Simulation summary

Q: What does r2SCAN+rVV10 on rev-vdW-DF2 geometries give for an ordered monolayer of the carboxylic acid C13H10O2 (R-COOH → RCOO* + ½ H2, R = biphenyl-4-yl) on bare Cu(111) (5.21 molecules per nm², 2 per cell) (remark: this kind of calculation missed its lab check; such changes were mostly too negative)?
A: The coating-induced work function change is -1.87 eV.